DFT results

HSE06+D3 predicts that a sheet of Hf5SSe8Te in Cm (1 layer) has a computed band gap of 1.18 eV. GGA-PBEsol predicts that a (001) slab of ordered Ge0.4Si0.6 in C2/c (6.2 Å slab, dangling bonds saturated with H) has an IP of 5.11 eV.